Computed values

compound	space group	method	result
CaB$_9$N	R$\bar{3}$m	r2SCAN	r²SCAN bandgap excluding SOC 0.92 eV
MnAu$_5$Zn$_4$	P4/mmm	r2SCAN	Re(ε) at 633 nm -13; dielectric loss factor ε″ at 633 nm wavelength 9.0
Ba5I2O12	Pnma	r2SCAN	number of 5p electrons per barium atom in filled states 5.9; centroid of the occupied Ba 5p PDOS (E$_{VBM}$ = 0) -10.59 eV; number of 5p electrons per iodine atom in filled states 1.4; centroid of the occupied I 5p PDOS (E$_{VBM}$ = 0) -5.50 eV; number of 2p electrons per oxygen atom in filled states 5.2; centroid of the occupied O 2p PDOS (E$_{VBM}$ = 0) -1.89 eV
Au$_2$ZrGa	Fm$\bar{3}$m	r2SCAN	Re(ε) at 633 nm -11; dielectric loss factor ε″ at 633 nm wavelength 21
YCuGe	P6$_3$/mmc	r2SCAN	reflectance at a wavelength of 450 nm 36 %; reflectance at a wavelength of 550 nm 49 %; reflectance at a wavelength of 633 nm 60 %; reflectance at a wavelength of 650 nm 61 %
K2OsBr6	I4/mmm	r²SCAN+rVV10 shifted to the HSE06 gap	long-wavelength refractive index 2.10; electronic contribution to the dielectric constant 4.42; 589 nm refractive index 2.38; birefringence in the long-wavelength limit 0.138; birefringence Δn at 589 nm 0.300; absorption threshold for vertical transitions at α = 1 μm⁻¹ 2.53 eV
Cu$_3$Zn	Imm2	r2SCAN	main component V$_{zz}$ of the EFG tensor at Zn 1.03 ×10²¹ V/m²; EFG asymmetry parameter η at the Zn site 0.67; magnitude of C$_Q$(Zn) 3.04 MHz; max. NQR freq. (Zn) 0.850 MHz
Sr	P6$_3$/mmc	r2SCAN	total magnetic moment per atom 0.1 μB per atom
La$_2$MgCoZn	P4/mmm	r2SCAN	reflectance at a wavelength of 450 nm 50 %; reflectance at a wavelength of 550 nm 53 %; reflectance at a wavelength of 633 nm 58 %; reflectance at a wavelength of 650 nm 60 %
RbC$_2$AsO$_6$	C2/c	r2SCAN	effective hole mass parallel to a 1.7 m_0; b-axis hole effective mass 4.2 m_0; out-of-plane hole effective mass (⊥ ab) 32 m_0
LaYSe$_2$	R$\bar{3}$m	HSE06	calculated energy band gap 0.0 eV
DyGa	Cmcm	r2SCAN	reflectance at a wavelength of 450 nm 37 %; reflectance at a wavelength of 550 nm 44 %; reflectance at a wavelength of 633 nm 46 %; reflectance at a wavelength of 650 nm 47 %